Computed values

formula, space group, system, method, remark, result
amorphous In-Ga oxide (In:Ga = 1:2), -, "O atom (bonded to 2 In and 2 Ga; to 2 In and 1 Ga without the defect; 3.80 Å from the defect) at an O vacancy holding two H (charge +2; as one H on metal and a hydroxyl; the missing O was bonded to 3 Ga; nearest metals Ga at 1.8 Å, Ga at 2.3 Å, Ga at 2.7 Å, Ga at 3.0 Å and Ga at 3.0 Å)", LAK on r2SCAN geometries, such values missed their lab check; a learned potential made the glass, ¹⁷O quadrupole coupling C_Q (eQV_zz/h) -2.17 MHz
amorphous InGaZnO_x (In/Ga/Zn molar ratio 1/1/2), -, "O atom (neighbours Ga at 1.95 Å (which has 4 O), Zn at 2.05 Å (4 O), Ga at 2.14 Å (3 O), Ga at 2.19 Å (5 O); 2.92 Å from the defect) at an O vacancy (charge 0; the missing O was bonded to 2 Ga and 1 Zn; nearest metals Ga at 1.5 Å, Ga at 1.8 Å, Ga at 3.2 Å, Zn at 3.3 Å and Zn at 3.4 Å), smeared by 1 eV, energy axis anchored to the peak position measured for ZnO", r2SCAN with a full core hole, not checked against measurements; a learned potential made the glass; includes a lasting rearrangement of the glass, "peak absorption cross section at the oxygen K edge (1st peak out of 4) 1.59 Mb; O K-edge XAS intensity at the top of peak 2 of 4 (as a cross section) 0.66 Mb; O K-edge XANES peak cross-section (peak 3 of 4) 0.46 Mb; σ_peak (O K-edge, peak 4 of 4) 0.40 Mb"
Ta2N, P-31m, "Os on Ta's site, rich limits set by the pure elements or spontaneous vacancies, ignoring other compounds", DFT (r2SCAN), not checked against measurements, "solution energy of Os under Ta-rich conditions, relative to bulk Os 2.92 eV; solution energy of Os under N-rich conditions, relative to bulk Os 1.38 eV"
bare Rh(111) surface, -, "ordered monolayer of the amine C6H7N (R-NH2 → RNH2*, R = phenyl)", optB88-vdW on rev-vdW-DF2 geometries, "not checked against measurements; a small difference, which magnifies errors; at one density or more, not every molecule is bonded to the surface", ΔE_rxn per additional molecule for a coverage change from 4.02 to 4.60 nm⁻² (exothermic if negative) -1.0 eV
reaction Cu(hfac)(cod)* → Cu(hfac)* + cod* on Al-terminated θ-CuAl2(001) precovered with 13.7 H per nm², -, "1.83 nm² cell, cod: 1,5-cyclooctadiene, hfac: hexafluoroacetylacetonate", harmonic transition-state theory on optB88-vdW//rev-vdW-DF2, "the same calculation in rev-vdW-DF2 missed its lab check on clean surfaces' barriers; the surface itself rearranges; the layer rearranges into a higher form than its reference, and a lower one may exist; an adsorbed state may be short-lived; it may split as it lands; the barrier may be too high, as the path starts above the reactants' lowest state; may include a further rebuilding of the surface; the path may rise further; only an estimate, as no saddle converged; may be too fast, as any rise to the separated fragments isn't counted; further bonds break past the saddle", log10 of the forward rate constant in s⁻¹ at 200 °C 0.7; log10 of the forward rate constant in s⁻¹ at 300 °C 2.8; log10 of the forward rate constant in s⁻¹ at 400 °C 4.3
wurtzite gallium mononitride, P6_3mc, "pair made of indium replacing gallium and interstitial gallium, charge +3, atom: In with 4 N at 2.09 to 2.19 Å, part of the defect", DFT (r2SCAN), -, ground-state q_Bader(In) 1.57 e
amorphous InGaZnO_x (In/Ga/Zn molar ratio 3/2/1), -, "In atom (bonded to 5 O; 3.20 Å from the defect) at an O vacancy (charge +2; the missing O was bonded to 2 In, 1 Ga and 1 Zn; nearest metals In at 2.5 Å, Zn at 2.5 Å, In at 2.6 Å, Ga at 3.1 Å and Ga at 3.1 Å)", DFT (r2SCAN), "such values missed their lab check, which had only other elements; a learned potential made the glass", nuclear quadrupole interaction constant C_Q(¹¹⁵In) -154 MHz; quadrupole asymmetry parameter η 0.43
MgZnO2 in space group Pmc2₁ doped to 2.6×10²¹ cm⁻³ with Hf on the Mg sublattice (12.5% of sites), -, "chemically ordered alloy, neutral supercell dopants, host r2SCAN lattice constants, m site symmetry, SOC neglected", HSE06 on r2SCAN geometries, not checked against measurements; the host is distorted throughout the cell; the conduction band edge is ill-defined, "energy of the lowest split conduction-band-edge level in the doped crystal relative to the undoped edge -1.137 eV; spectral weight of the lowest level of the split conduction band edge 70 %; E(2nd-lowest split CBM level, doped) − E_CBM(undoped) 1.381 eV; spectral weight of the second-lowest level of the split conduction band edge 25 %"
(0001) surface of LaF3, -, "ligand transfer F* + SiHCl3 → Cl* + SiHFCl2, which hands Cl to a top La atom (originally bonded to 9 F), 1.33 nm^2 surface supercell", RPBE//r2SCAN+rVV10, not checked against measurements, energy of the deepest minimum found relative to the separated reactants -0.19 eV
the reaction HCOOH* → CHOH* + O* on Ru(10-15) precovered with 2.4 Me-amd per nm², -, "1.69 nm² cell, Me-amd: N,N'-dimethylacetamidinate", r2SCAN+rVV10//rev-vdW-DF2, the same calculation in rev-vdW-DF2 missed its lab check on clean surfaces' barriers; the clean surface was searched harder than the layer; the clean surface's cell may differ in width, difference in gas-referenced transition-state energy between the covered and clean surfaces (covered − clean) 0.35 eV
amorphous InGaO_x (In/Ga = 1/1), -, "O atom (bonded to 3 In; 3.92 Å from the defect) at interstitial H (charge -1; as a hydroxyl; nearest metals Ga at 2.5 Å, In at 2.5 Å, In at 2.7 Å, In at 2.7 Å and In at 2.8 Å)", HSE06 on r2SCAN geometries, "such values missed their lab check; a learned potential made the glass; it may ionize in a larger cell; metals trap two of the electrons, and in HSE06 such forms are almost never as stable as charge +1; includes a lasting rearrangement of the glass", ¹⁷O quadrupole coupling C_Q (eQV_zz/h) 7.12 MHz
tantalum trialuminide, I4/mmm, "TiAl3-type (D022) structure, pulled in tension along [001] under a constant hydrostatic pressure of 4 GPa, other stresses allowed to relax, with stress and strain zeroed at the pressurized state", DFT-PBEsol, past the first instability in r2SCAN, true stress at 17.5% tensile strain 32.9 GPa; true stress at 20% tensile strain 34.5 GPa; true stress at 22.5% tensile strain 35.5 GPa; true stress at 25% tensile strain 35.9 GPa; true stress at 27.5% tensile strain 35.9 GPa; true stress at 30% tensile strain 35.6 GPa
bare Ir(111) surface, -, "ordered monolayer of the phosphonic acid C18H39O3P (R-PO(OH)2 → RPO3H* + ½ H2, R = octadecyl), grafting density 5.24 molecules/nm², 1 per simulation cell", rev-vdW-DF2, not checked against measurements, Φ_bare 5.79 eV
zinc-blende GaAs, F-43m, "interstitial Fe, charge +2, spin 2, about C3v symmetry, nucleus: Ga with 4 As at 2.43 to 2.55 Å, 5.02 Å from the atom with the most spin, mean of 3 alike", r2SCAN on HSE06 geometries, the isotropic part lacks core polarization; in a test radical the isotropic part was over 25% off the all-electron value, A_iso(⁶⁹Ga) 1.83 MHz; axial hyperfine coupling constant b of ⁶⁹Ga (with A∥ = a + 2b) 2.20 MHz
extra Mn atom in porous organosilicate glass (SiCOH) with two methyl groups to three Si, -, "in the 0 charge state, mean over the most stable site of each cell", HSE06 on r2SCAN geometries, not checked against measurements; the glass is a bond-switching model, E_sol (ref. free Mn atom) -0.55 eV
amorphous InGaZnO4 with a surface OH density of 6.9 nm⁻², -, "gain peak (mostly the O-H stretch of hydrogen-bonded OH bonded to two Zn) in the infrared difference spectrum (after less before, reacting groups only, field normal to the surface, 20 cm-1 line width) of the step O-SiH2(NEt2)* + H2O → O-SiH2(OH)* + HNEt2 (earlier: SiH2(NEt2)2 binds at O-H and loses NEt2 as HNEt2), supercell cross-section 1.2 nm²", r2SCAN+rVV10, "not checked against measurements; one small patch, and a learned potential made the glass; the product may have lower forms", "integrated absorption intensity A gained per cell, as for one IR line of equal height 26 km/mol"
bare AlN(10-10), -, "surface Al atom (bonded to 3 N, and to N of the adsorbate; 0.1 Å below the adsorbate-free surface's top heavy atom; one of 2 alike) beside intact adsorbed N2H4, coverage 1.08 per nm²", PBEsol ΔSCF on r2SCAN+rVV10 geometries, "its lab check passed, but had no case like this", Al 2p3/2 BE shift from the substrate signal 0.46 eV
the gas-phase abstraction MoH2(EtCp)2 + H → MoH2(cyclo[C(CHCH3)CHCHCHCH])(EtCp) + H2, -, -, ωB97M-V//ωB97X-D3(BJ), -, Eckart tunnelling factor κ at 100 °C for the highest TS 3.7; Eckart tunnelling factor κ at 200 °C for the highest TS 2.2; Eckart tunnelling factor κ at 300 °C for the highest TS 1.7; Eckart tunnelling factor κ at 400 °C for the highest TS 1.5
4H-carborundum, -, "pair made of titanium replacing silicon and the hydrogen interstitial, 4H polytype, charge 0, spin 1/2, on the quasi-cubic site of Si, about Cs symmetry, nucleus: Ti with 1 H at 1.78 Å and 5 C at 1.98 to 2.55 Å, part of the defect and with the most spin", PBEsol on HSE06 geometries, "transition-metal guests' couplings missed their lab check; this charge is never the stable one; the orbital term is left out, and may be large", A_dip(⁴⁷Ti) (A∥ = A_iso + 2A_dip) 9.78 MHz
gas-phase dissociative ionization e⁻ + Fe(acac)3 → Fe(acac)2⁺ + acac + 2 e⁻, -, acac: acetylacetonato, r2SCAN-D4//ωB97X-D3(BJ), not checked against measurements, thermodynamic energy threshold E_thr at 0 K 8.82 eV
clean Cu(111) surface, -, "surface Cu atom (bonded to 9 Cu, and to N of the adsorbate; 0.2 Å above the adsorbate-free surface's top heavy atom; one of 2 alike) beside intact adsorbed Sb(NMe2)3, θ = 1.14 nm⁻²", PBEsol ΔSCF on r2SCAN+rVV10 geometries, "its lab check passed, but had no case like this", BE(Cu 2p3/2) relative to the Fermi edge with single-line experimental calibration 932.57 eV; Cu 2p3/2 BE shift from the substrate signal -0.24 eV
elemental silicon, Fd-3m, "interstitial Na at the 90° Shockley partial, Burgers vector 1/6⟨112⟩, line along ⟨110⟩, glide plane (111), core structure: glide set, with the single-period reconstruction, one defect per 15.4 Å of line", HSE06 on r2SCAN geometries, "the same calculation in r2SCAN missed its lab check; the clean core has a lower form, which was corrected for", binding energy to the dislocation (positive = attractive) at a Fermi level 0.1 eV above the VBM 1.31 eV; binding energy to the dislocation (positive = attractive) at a Fermi level 0.98 eV above the VBM 1.31 eV
monoclinic hafnium(IV) oxide, -, "pair made of calcium replacing hafnium and tungsten replacing hafnium, charge state 0", DFT (r2SCAN), -, Bader charge of one O atom 1.2 Å from the defect center -1.17 e; Bader charge of one O atom 1.4 Å from the defect center -1.11 e; Bader charge of one O atom 2.4 Å from the defect center -1.17 e; Bader charge of one O atom 2.6 Å from the defect center -1.28 e; mean QTAIM charge q(O) of 2 atoms 2.7 Å from the centre of the defect -1.33 e; Bader charge of one O atom 3.1 Å from the defect center -1.30 e
Mo_i in amorphous SrTiO3, -, "charge +6, Fermi level at the gap centre, ⟨lowest-energy site⟩ averaged over the simulation cells", DD-PBE0 on r2SCAN geometries, not checked against measurements; a learned potential made the glass, E_sol (ref. free Mo atom) -5.64 eV